bare Mo(110), reaction Mo(NtBu)2(NMe2)2 → Mo(NtBu)2(NMe2)* + NMe2* (Mo(NtBu)2(NMe2)2 = bis(tert-butylimido)bis(dimethylamido)molybdenum) at a full inhibitor layer of (dimethylamino)trimethylsilane (bound by SiMe3(NMe2) → SiC5H14N* + ½ H2; 2.0 per nm²), 1.54 nm² cell, gas at 10 Pa / transition-state theory on rev-vdW-DF2//r2SCAN+rVV10 (remark: not checked against measurements; a product has no bond to the surface, and might desorb; the inhibitors move aside, over an unknown barrier; the product can fall back, so it assumes a further step that takes 1 s; with estimated vibrations) / log10(net TOF / s⁻¹) at 150 °C, without competing reactions -21.6 / log10(net TOF / s⁻¹) at 250 °C, without competing reactions -21.0 / log10(net TOF / s⁻¹) at 350 °C, without competing reactions -20.7
a-TiO2 (OH coverage 4.1 nm⁻²) after O-H(surf) + Ru(PhEt)(Et-chd)(g) → O-Ru(PhEt)(Et-chd·H)(surf), reaction Ru(PhEt)(Et-chd·H)* + H2 → Ru(Et-chd·H)(H2)* + PhEt (with the co-reactant's H-H bond parted), surface cell area 1.46 nm², p = 10 Pa / transition-state theory on HSE06-D3(BJ)//r2SCAN+rVV10 (remark: not checked against measurements; a lower path may exist; from a constrained structure, not a true saddle; one patch of a glass that a learned potential made; the precursor's own reaction is doubtful; with estimated vibrations) / log10(net TOF / s⁻¹) at 150 °C, without competing reactions -3.1 / log10(net TOF / s⁻¹) at 250 °C, without competing reactions -0.9 / log10(net TOF / s⁻¹) at 350 °C, without competing reactions 0.4 / log10(net TOF / s⁻¹) at 450 °C, without competing reactions 1.2
bare ruthenium(0001), reaction [C6H13S]* + HfCp(NMe2)3 → NMe2* + [C6H13S]Hf(C5H5)(NMe2)2 (HfCp(NMe2)3 = (cyclopentadienyl)tris(dimethylamido)hafnium) at a full inhibitor layer of hexanethiol (bound by HexSH → C6H13S* + ½ H2; 5.7 per nm²), surface cell area 1.57 nm², p = 10 Pa / transition-state theory on r2SCAN+rVV10 (remark: not checked against measurements; from a constrained structure, not a true saddle; the final products' energy is unknown; with estimated vibrations) / log10(net TOF / s⁻¹) at 150 °C, without competing reactions -109.5 / log10(net TOF / s⁻¹) at 250 °C, without competing reactions -89.9 / log10(net TOF / s⁻¹) at 350 °C, without competing reactions -76.6
amorphous SiO2 surface with an OH density of 4.1 nm⁻², reaction O-H* + Hf(OiPr)4 → O-Hf(OiPr)3* + iPrOH (Hf(OiPr)4 = tetraisopropoxohafnium) at a full inhibitor layer of bis(dimethylamino)dimethylsilane (bound by SiMe2(NMe2)2 + H* → SiC4H12N* + C2H7N; 2.1 per nm²), surface cell area 1.45 nm², p = 10 Pa / transition-state theory on rev-vdW-DF2//r2SCAN+rVV10 (remark: not checked against measurements; an unconfirmed saddle; one patch of a glass that a learned potential made; the separated products may be too high; the slab has a lower form; with estimated vibrations) / log10(net TOF / s⁻¹) at 150 °C, without competing reactions -6.3 / log10(net TOF / s⁻¹) at 250 °C, without competing reactions -6.0 / log10(net TOF / s⁻¹) at 350 °C, without competing reactions -5.8
amorphous Al2O3 surface with an OH density of 7.2 nm⁻², reaction O-H* + Mo(PhEt)2 → O-Mo(PhEt)(PhEt·H)* (Mo(PhEt)2 = bis(ethylbenzene)molybdenum) at a full inhibitor layer of bis(dimethylamino)dimethylsilane (bound by SiMe2(NMe2)2 + H* → SiC4H12N* + C2H7N; 1.8 per nm²), less one molecule per cell,, surface cell area 1.11 nm², p = 10 Pa / transition-state theory on HSE06-D3(BJ)//r2SCAN+rVV10 (remark: not checked against measurements; an unconfirmed saddle; crowded by its periodic images; one patch of a glass that a learned potential made; the product can fall back, so it assumes a further step that takes 1 s; the slab has a lower form; with estimated vibrations) / log10(net TOF / s⁻¹) at 150 °C, without competing reactions -18.3 / log10(net TOF / s⁻¹) at 250 °C, without competing reactions -16.7 / log10(net TOF / s⁻¹) at 350 °C, without competing reactions -16.6
bare tungsten(110), reaction [CH3S]* + MoCl5 → Cl* + [CH3S]MoCl4 at a full inhibitor layer of methanethiol (bound by MeSH → CH3S* + ½ H2; 8.1 per nm²), less one molecule per cell,, surface cell area 1.48 nm², p = 10 Pa / transition-state theory on optB88-vdW//r2SCAN+rVV10 (remark: not checked against measurements; each molecule is taken to wait as the bound ion; from a constrained structure, not a true saddle; the adsorbed precursor is ionized, so this holds only at about one per cell; the products lie above the transition state; the reference layer relaxed to a lower form; with estimated vibrations) / log10(net TOF / s⁻¹) at 250 °C, without competing reactions -3.8 / log10(net TOF / s⁻¹) at 400 °C, without competing reactions -0.4 / log10(net TOF / s⁻¹) at 550 °C, without competing reactions 1.3
amorphous Ta2O5 (OH density 4.7 nm⁻²) bearing the surface product of Mo(CO)6 → Mo(CO)5* + CO, reaction Mo(CO)5* + H2 → Mo(CO)4(H2)* + CO, surface cell area 1.27 nm², p = 10 Pa / transition-state theory on r2SCAN+rVV10 (remark: not checked against measurements; one patch of a glass that a learned potential made; the adsorbed and transition states count from slightly different forms of the surface; the ligand could probably leave far faster unaided; the reference surface relaxed to a lower form; the saddle may be that of another motion; the slab has a lower form) / log10(net TOF / s⁻¹) at 150 °C, without competing reactions -6.3 / log10(net TOF / s⁻¹) at 250 °C, without competing reactions -4.0 / log10(net TOF / s⁻¹) at 350 °C, without competing reactions -2.4 / log10(net TOF / s⁻¹) at 450 °C, without competing reactions -1.2
amorphous Si3N4 with 4.3 NH2 and 4.3 NH per 100 Å² of surface, reaction N-H* + MoCl5 → N-MoCl4* + HCl at a full inhibitor layer of octylphosphonic acid (bound by OctPO3H2 + NH2* → PC8H18O3* + NH3; 4.3 per nm²), less one molecule per cell,, surface cell area 1.16 nm², p = 10 Pa / transition-state theory on HSE06-D3(BJ)//r2SCAN+rVV10 (remark: not checked against measurements; a higher saddle may lie on the way; from a constrained structure, not a true saddle; its edge-sharing tetrahedra may be unusually reactive; one patch of a glass that a learned potential made; the reference layer relaxed to a lower form; the slab has a lower form; with estimated vibrations) / log10(net TOF / s⁻¹) at 250 °C, without competing reactions -29.6 / log10(net TOF / s⁻¹) at 400 °C, without competing reactions -23.5 / log10(net TOF / s⁻¹) at 550 °C, without competing reactions -19.6